Simulation summary

- Si substituting for Mo at the Σ3 (111)[1-10] symmetric tilt grain boundary in bcc Mo, one Si atom per 0.17 nm² of GB area, tension normal to the GB at 0 K, lateral lattice parameters fixed, 30-site bicrystal, minimum width 4.5 Å, GB spacing 14 Å: DFT (r2SCAN) mean lateral stress (at the highest normal stress, tension positive) 18.5 GPa, shear stress on the boundary plane (at the highest normal stress) 0.0 GPa
- C at an interstitial site in the Σ9(114)[1-10] symmetric tilt grain boundary of bcc W, one C atom per 0.21 nm² of GB area, tension normal to the GB at 0 K, lateral lattice parameters fixed, 34-site bicrystal, minimum width 4.5 Å, GB spacing 13 Å: DFT (r2SCAN) mean lateral stress (at the highest normal stress, tension positive) 25.8 GPa, shear stress on the boundary plane (at the highest normal stress) 0.0 GPa